Calculated properties

HSE06 gives ordered Ba₀.₅Sr₀.₅TeO₄ (space group R3̄) a stiffness matrix element C33 of 35.94 GPa, a stiffness matrix element C44 of 24.97 GPa, a Poisson's ratio (Voigt–Reuss–Hill average) of 0.353, a longitudinal sound velocity v_l (polycrystalline) of 3.255 km s⁻¹, a transverse elastic wave velocity in the polycrystal of 1.550 km s⁻¹ and a θ_D from elastic constants of 200.1 K.
PBEsol+D3 gives MgAs4 (space group P21/c) a maximum zone-centre phonon frequency ω_max of the modelled cell of 314.9 cm-1.
r²SCAN+D3(BJ) predicts that TaWS₃Te (space group P3m1) has a unit cell dimension a of 3.334 Å, a lattice parameter c of 12.64 Å, a volumetric mass density of 8.030 g/cc, a mean nearest-neighbor separation of 2.490 Å, a minimum first-shell coordination distance d_min of Ta of 2.466 Å and a largest Ta–ligand distance in the first coordination shell of 2.471 Å.
HSE06 predicts that CsVBr₆ (space group C2/m) has a formation enthalpy of -1.07 eV per atom.